{"formula": "amorphous 3:1:1 indium-gallium-zinc oxide", "case": "In atom (bonded to 5 O; 3.77 Å from the defect) at an O vacancy with one H 2.1 Å away (charge -1; as H on metal; the missing O was bonded to 1 In and 3 Zn; the metals nearest to the vacant site are Zn at 1.6 Å, Zn at 1.9 Å, In at 2.0 Å, Zn at 2.7 Å and Zn at 3.3 Å)", "xc": "DFT (r2SCAN)", "remark": "such values missed their lab check, which had only other elements; a learned potential made the glass; it may ionize in a larger cell; metals trap two of the electrons, and in HSE06 such forms are almost never as stable as charge +1", "quadrupole coupling C_Q of ¹¹⁵In [MHz]": 218, "field-gradient asymmetry η": 0.41}
{"formula": "perfect crystal of hcp Ru", "case": "T = 0 K, pulled ⊥ (11-22), fixed transverse lattice, no shear, minimal cell (no slip possible), σ > 0 in tension", "xc": "DFT (r2SCAN)", "normal stress (at 0% strain) [GPa]": 0.1, "normal stress (at 3% strain) [GPa]": 16.2, "normal stress (at 6% strain) [GPa]": 28.3, "normal stress (at 9% strain) [GPa]": 37.1, "normal stress (at 12% strain) [GPa]": 43.0, "normal stress (at 15% strain) [GPa]": 46.6}
{"formula": "monolayer MoS2 with top-side S vacancies at one per 16 top S sites", "case": "etch step SF4(g) → F (on 3 Mo) + SF3 (near the surface, with no covalent bond to it) (SF4 breaking its S-F bond), cell area 1.40 nm²", "xc": "r2SCAN+rVV10", "change in the cell's outward dipole (at the transition state, from the surface before the step) [e Å]": 0.39}
{"formula": "one Co adatom on the Al(111) surface biaxially compressed by 3%", "xc": "transition-state theory on RPBE with r2SCAN+rVV10's prefactor", "remark": "not checked against measurements; the adatom is metastable, as it's lower once it enters or rearranges the surface; functionals disagree on its spin", "rate per path of hopping in the easiest direction (25 °C) [s⁻¹]": 7.7e+09, "rate per path of hopping in the easiest direction (100 °C) [s⁻¹]": 2.7e+10, "rate per path of hopping in the easiest direction (250 °C) [s⁻¹]": 1.1e+11}